crystal  space group  method  volume [Å³/atom]
Ag₂Hg₂InO₁₂V₃  Cc  r2SCAN  13.9